Simulation summary

PBE predicts that trigonal cobalt zinc telluride (CoZnTe2) in No. 156 ((11-20) in-plane biaxial strain of -1.5%) has an out-of-plane strain ε⊥ for the (11-20) orientation of 1.359 %. PBEsol predicts that hexagonal intermetallic TaWCo6 in No. 187 ((11-20) in-plane biaxial strain of -1.2%) (remark: doubtful) has an out-of-plane strain ε⊥ for the (11-20) orientation of 0.992 %. PBEsol gives trigonal intermetallic Co3Cu in No. 164 ((11-20) in-plane biaxial strain of +1.5%) an out-of-plane strain ε⊥ for the (11-20) orientation of -1.049 %. r²SCAN gives trigonal ordered Hg0.5Zn0.5S in No. 156 ((11-20) in-plane biaxial strain of +3%) an out-of-plane strain ε⊥ for the (11-20) orientation of -2.891 %. PBE predicts that hexagonal vanadium niobium nitride (VNb5N6) in No. 187 ((11-20) in-plane biaxial strain of +2%) has an out-of-plane strain ε⊥ for the (11-20) orientation of -1.223 %. r²SCAN gives trigonal ordered ZnS0.5Se0.5 in No. 156 ((11-20) in-plane biaxial strain of +2%) an out-of-plane strain ε⊥ for the (11-20) orientation of -1.467 %. r²SCAN predicts that SiO2 in P6222 (+2% biaxial strain in the (11-20) plane) has an out-of-plane strain ε⊥ for the (11-20) orientation of -2.043 %. PBEsol predicts that Li2TaSbO6 in R3 (-1.2% biaxial strain in the (11-20) plane) has an out-of-plane strain ε⊥ for the (11-20) orientation of 0.677 %. PBEsol predicts that trigonal Al2PBi in No. 156 ((11-20) in-plane biaxial strain of +1.6%) has an out-of-plane strain ε⊥ for the (11-20) orientation of -1.187 %. PBE predicts that rhombohedral ordered Sn0.8Ge0.2S0.2Te0.8 in No. 160 ((11-20) in-plane biaxial strain of +1%) has an out-of-plane strain ε⊥ for the (11-20) orientation of -0.606 %. PBE gives hexagonal iron germanide (Fe7Ge4) in No. 187 ((11-20) in-plane biaxial strain of +0.5%) an out-of-plane strain ε⊥ for the (11-20) orientation of -0.423 %. PBEsol gives wurtzite CdS in P63mc (-2.4% biaxial strain in the (11-20) plane) an out-of-plane strain ε⊥ for the (11-20) orientation of 2.889 %. PBE gives 2H-CuInO2 in P63/mmc (+1.6% biaxial strain in the (11-20) plane) an out-of-plane strain ε⊥ for the (11-20) orientation of -1.478 %. PBEsol gives alpha-germanium telluride ((11-20) in-plane biaxial strain of +1.6%) an out-of-plane strain ε⊥ for the (11-20) orientation of -0.712 %. LDA gives trigonal Mo3Hf3C2N4 in No. 156 ((11-20) in-plane biaxial strain of +0.75%) an out-of-plane strain ε⊥ for the (11-20) orientation of -0.531 %. PBEsol predicts that trigonal indium gallium aluminum nitride (InGa2Al3N6) in No. 156 ((11-20) in-plane biaxial strain of -2.4%) has an out-of-plane strain ε⊥ for the (11-20) orientation of 1.891 %. LDA predicts that Ge3Si in P-3m1 (+2% biaxial strain in the (11-20) plane) has an out-of-plane strain ε⊥ for the (11-20) orientation of -0.869 %. PBEsol gives trigonal Cd2MgS2Se in No. 156 ((11-20) in-plane biaxial strain of -0.8%) an out-of-plane strain ε⊥ for the (11-20) orientation of 0.817 %. PBEsol gives Ti2HfCN2 in P3m1 (-3% biaxial strain in the (11-20) plane) an out-of-plane strain ε⊥ for the (11-20) orientation of 1.876 %. PBE gives trigonal yttrium lutetium oxide (YLuO3) in No. 156 ((11-20) in-plane biaxial strain of +1%) an out-of-plane strain ε⊥ for the (11-20) orientation of -0.933 %. PBE predicts that rhombohedral ordered Mg0.5Cd0.5SnO3 in No. 146 ((11-20) in-plane biaxial strain of -0.75%) has an out-of-plane strain ε⊥ for the (11-20) orientation of 0.566 %. PBEsol gives GeSi3 in P-6m2 (+0.75% biaxial strain in the (11-20) plane) an out-of-plane strain ε⊥ for the (11-20) orientation of -0.347 %. PBEsol predicts that KLaNBr in R3m (+1.6% biaxial strain in the (11-20) plane) has an out-of-plane strain ε⊥ for the (11-20) orientation of -1.153 %. PBEsol gives wurtzite MgSe in P63mc (+3% biaxial strain in the (11-20) plane) an out-of-plane strain ε⊥ for the (11-20) orientation of -2.918 %. PBEsol predicts that GaAlN2 in P3m1 (-1% biaxial strain in the (11-20) plane) has an out-of-plane strain ε⊥ for the (11-20) orientation of 0.669 %. PBEsol gives trigonal Sn5SiGe6 in No. 156 ((11-20) in-plane biaxial strain of -3%) an out-of-plane strain ε⊥ for the (11-20) orientation of 2.045 %. PBEsol predicts that hexagonal NiMg2 ((11-20) in-plane biaxial strain of -0.5%) has an out-of-plane strain ε⊥ for the (11-20) orientation of 0.325 %. r²SCAN gives hexagonal thorium ruthenium silicide (ThRu3Si2) in No. 191 ((11-20) in-plane biaxial strain of +3%) an out-of-plane strain ε⊥ for the (11-20) orientation of -2.473 %. LDA predicts that trigonal cadmium zinc telluride (Cd5ZnTe6) in No. 156 ((11-20) in-plane biaxial strain of +2.25%) has an out-of-plane strain ε⊥ for the (11-20) orientation of -2.100 %. r²SCAN predicts that Mg3Sb2 in P-3m1 (+1% biaxial strain in the (11-20) plane) has an out-of-plane strain ε⊥ for the (11-20) orientation of -0.723 %. PBE+D3(BJ) gives trigonal ordered In0.375Ga0.625Te0.375Se0.625 in No. 156 ((11-20) in-plane biaxial strain of +1.6%) an out-of-plane strain ε⊥ for the (11-20) orientation of -0.717 %. PBE predicts that Al3As2Sb in P3m1 (-1.5% biaxial strain in the (11-20) plane) has an out-of-plane strain ε⊥ for the (11-20) orientation of 0.938 %.